Calculated properties

monoclinic HfO2 [P2_1/c], F_O defect, charge state -1, 3-fold coordinated O site, C1 symmetry / PBEsol at r2SCAN's lattice / interatomic distance d_F–Hf from the defect F, averaged over 2 adjacent Hf atoms 2.168 Å